Compound, Symmetry, Case, lab value, Functional, Remark, Result
BaCuSi, P-6m2, "Mn substituting for Cu, 1 in 12", -, GGA-PBEsol, -, substitutional energy 0.81 eV
hexagonal Hf₄C₂AsTe, P6̄m2, -, -, r²SCAN, -, length of lattice vector a 3.473 Å; c lattice constant 12.75 Å; mass per unit volume 11.72 g/cm^3; mean nearest-neighbour distance 2.456 Å; closest atom–atom distance 2.325 Å
Y3VPd12, P4/mmm, "neutral B interstitial, 32-atom cell", -, r2SCAN+D3(BJ), -, DOS within ~0.4 eV of EF 0.350 states/eV per atom; spin polarization near EF 30.06 %; net spin magnetic moment per cell 2.734 μ_B; largest local magnetic moment (spin contribution) 1.697 μ_B
tetragonal Sr₂Pt₃AuSi₄, P4̄m2, "neutral silicon vacancy (VSi) (site 2 of 3), 40-atom supercell, elemental reference states", -, optB86b-vdW, doubtful: it includes the strain energy of another functional's geometry, defect formation energy 1.47 eV
Ti3Ru2Pt, P4/mmm, "(101) surface, 8.8 Å film", -, HISS, -, computed E_gap 0.00 eV
D019 WCo₃, -, "hafnium-for-tungsten substitution (HfW), substitution level 1/6", -, SOGGA11, -, DOS within ~0.4 eV of EF 0.920 states/eV per atom
tetragonal Pd₉CuIn₂, P4/mmm, "neutral copper-on-palladium antisite (CuPd) (site 2 of 4), 24-atom supercell, elemental reference states", -, HSE, doubtful: it includes the strain energy of another functional's geometry, defect formation energy 0.24 eV
AlB2-type VB2, P6/mmm, "(10-11) surface, 3.9 Å film", VB2 (P6/mmm): work function 3.88 eV, LDA, -, electron work function 5.10 eV